First-principles data

We ran PBE0-D3(BJ) on r2SCAN+rVV10 geometries on the reaction Al-O + H2O → Al-OH + H-O of one molecule with one Al-O bond in a-HfAl₂O₅ (attack at Al 4-fold coordinated by O, leaving O 3-fold coordinated by Al at 116° and 125° to the reacting bond, one 1.73 Å bond chosen for low TS and product energies) (remark: a learned potential made the glass; the molecule falls apart with next to no barrier; the attacked bond doesn't fully break) and found that its computed product-state energy gap of the cell at the Gamma point is 6.63 eV.
When a C atom (bonded to H and 2 C; one of 4 alike) of intact adsorbed benzotriazole on clean (110)-oriented NiAl surface (surface coverage 1.08 nm⁻²) is calculated with RPBE ΔSCF on r2SCAN+rVV10 geometries (remark: not checked against measurements), the core-level C 1s binding-energy shift (relative to C bonded to H and 2 C in gaseous benzotriazole, 1.38 and 1.40 Å from its heavy neighbours, after adding the adsorbate-free surface's work function) is -1.38 eV.